a-HfO₂ with a surface OH coverage of 6.7 per nm², bis(cyclopentadienyl)cobalt adsorbed, 1.19 nm² cell; optB88-vdW//r2SCAN+rVV10 (remark: not checked against measurements; one patch of a glass that a learned potential made); molecular adsorption energy, E(surface + molecule) − E(surface) − E(molecule) -1.16 eV